Computed values

SevenNet-l3i5 (machine-learned potential) predicts that HfZrNb$_{2}$O$_{8}$ (space group No. 21) has an E$_{f}$ of -2.88 eV atom⁻¹. PBEsol predicts that HgB$_{2}$CGe (space group No. 31) has an E$_{f}$ of 0.53 eV atom⁻¹. SevenNet-l3i5 (machine-learned potential) predicts that NaBiO$_{2}$ (space group No. 166) has an E$_{f}$ of -1.31 eV atom⁻¹. r2SCAN gives Ca$_{4}$PtO$_{6}$ (space group No. 167) (remark: doubtful: it includes the strain energy of another functional's geometry) an E$_{f}$ of -2.60 eV atom⁻¹.